Simulation summary

amorphous Ga-Zn oxide (Ga:Zn = 1:2), Zn atom (bonded to 4 O; 2.66 Å from the defect) at interstitial H (charge +1; as a hydroxyl; nearest metals Zn at 2.4 Å, Ga at 2.4 Å, Zn at 2.5 Å, Zn at 2.7 Å and Ga at 2.9 Å) by HSE06 on r2SCAN geometries (remark: such values missed their lab check; a learned potential made the glass) => ⁶⁷Zn quadrupolar coupling constant C_Q 24.8 MHz
amorphous In-Zn-O with In:Zn = 1:5, Zn atom (bonded to 4 O at 1.94 to 2.04 Å), pristine, quenched model 6 by HSE06 on r2SCAN geometries (remark: such values missed their lab check; a learned potential made the glass) => ⁶⁷Zn quadrupolar coupling constant C_Q 12.8 MHz
amorphous Ga-Zn oxide (Ga:Zn = 1:1), Zn atom (bonded to 4 O and 1 H; to 4 O without the defect; 2.21 Å from the defect) at an O vacancy holding one H (charge +1; as H on metal; the missing O was bonded to 2 Ga and 1 Zn; nearest metals Ga at 1.8 Å, Ga at 1.9 Å, Zn at 2.6 Å, Zn at 2.9 Å and Ga at 3.3 Å) by HSE06 on r2SCAN geometries (remark: such values missed their lab check; a learned potential made the glass) => ⁶⁷Zn quadrupolar coupling constant C_Q 17.7 MHz
amorphous Ga-Zn oxide (Ga:Zn = 1:5), Zn atom (neighbours O at 1.75 and 1.76 Å; nearest metal Zn at 2.78 Å; 2.42 Å from the defect) at an O vacancy (charge +2; the missing O was bonded to 4 Zn; nearest metals Zn at 2.3 Å, Zn at 2.4 Å, Zn at 2.6 Å, Zn at 3.3 Å and Zn at 3.4 Å) by HSE06 on r2SCAN geometries (remark: such values missed their lab check; a learned potential made the glass) => ⁶⁷Zn quadrupolar coupling constant C_Q -68.4 MHz, ηQ 0.09